Simulation summary

Crystal, System, Functional, Remark, ⁶⁷Zn quadrupolar coupling constant C_Q [MHz], ηQ
InGaZnO4 with an amorphous structure, "Zn atom (neighbours O at 1.94, 1.95, 1.95 and 2.26 Å; nearest metal Zn at 3.15 Å; 2.22 Å from the defect) at an O vacancy (charge +2; the missing O was bonded to 2 Ga and 1 Zn; nearest metals Ga at 2.1 Å, Zn at 2.2 Å, Ga at 2.6 Å, Zn at 3.0 Å and In at 3.2 Å)", HSE06 on r²SCAN geometries, such values missed their lab check; a learned potential made the glass, 28.0, 0.05